NiAu4Cu3 (Pmmm, no. 47) / PET-OMat-S (machine-learned potential) / bulk modulus 145 GPa
Cd3MgSSe3 (P3m1) / r2SCAN / bulk modulus 53 GPa
Cd5OSe4 (I-4m2) / MACE-MPA-0 (machine-learned potential) / bulk modulus 46 GPa
ZrTaSi3C5 (Cm, no. 8) / SevenNet-l3i5 (machine-learned potential) / bulk modulus 159 GPa
SrZrTi2O7 (C2) / rigid-ion Morse (force field) / bulk modulus 118 GPa
BaMgAg2As2O8 (P-3, no. 147) / PBEsol / bulk modulus 88 GPa
VW3N5 (Cm) / MACE-MPA-0 (machine-learned potential) (remark: doubtful: it relaxed to a cell whose proportions differ from the given one's by over 8%) / bulk modulus 235 GPa
Sc3Tl (Pm-3m, no. 221) / vdW-DF-cx / bulk modulus 67 GPa
AlB4N5 (I-4, no. 82) / PBEsol / bulk modulus 333 GPa
Mn2VGa3 (P4/mmm, no. 123) / PET-OMat-S (machine-learned potential) / bulk modulus 117 GPa
CaMnF6 (P312, no. 149) / PET-OMat-S+D3(BJ) (machine-learned potential) / bulk modulus 44 GPa
TaNbW6 (Cmmm) / r2SCAN / bulk modulus 285 GPa